{"formula": "AsP5Sr3Tl6", "sg": "Cm", "xc": "LDA", "remark": "doubtful: it includes the strain energy of another functional's geometry", "energy relative to the composition-weighted average of SrTl2As2 and SrTl2P2 in their R-3m forms [meV atom⁻¹]": 1.103}